Simulation summary

Calculations on an In atom (neighbours O at 2.03, 2.13, 2.16, 2.22 and 2.29 Å; nearest metal Zn at 3.07 Å; 2.91 Å from the defect) at interstitial H (charge +1; as a hydroxyl; nearest metals Zn at 2.4 Å, Zn at 2.4 Å, In at 2.6 Å, Zn at 2.7 Å and In at 2.9 Å) in amorphous InGaZnO4 (cooled at 3 K/ps) with r²SCAN (remark: not checked against measurements; a learned potential made the glass; without the cell's charged background, about 0.2 eV higher per unit of positive charge; with the core hole its sign may differ) yield an initial-state In 1s binding-energy shift (relative to its element's mean in the defect-free film) of 0.35 eV and an initial-state In 1s binding-energy shift (relative to the same atom without the defect) of 0.21 eV.
With B2GP-PLYP-D3(BJ)//ωB97X-D3(BJ), we obtain for the gas-phase dissociation AlMe3(thf) → AlMe2(thf) + CH3 (thf: tetrahydrofuran) (remark: not checked against measurements) a bond dissociation energy at 0 K of 3.62 eV.
Calculations on the gas-phase ion-pair formation e⁻ + ZnEtF → ZnF⁻ + C2H5⁺ + e⁻ with ωB97M-V//ωB97X-D3(BJ) (remark: not checked against measurements) yield a thermochemical threshold energy at 0 K of 9.04 eV.
With HSE06 on r2SCAN geometries, we obtain for an O atom (bonded to 4 Zn; 3.39 Å from the defect) at an O vacancy (charge +2; the missing O was bonded to 2 In and 2 Zn; nearest metals In at 2.1 Å, Zn at 2.6 Å, Zn at 2.6 Å, In at 2.7 Å and Zn at 3.2 Å) in amorphous In-Zn-O with In:Zn = 1:3 (remark: such values missed their lab check; a learned potential made the glass; includes a lasting rearrangement of the glass) a quadrupole coupling C_Q of ¹⁷O of 4.35 MHz.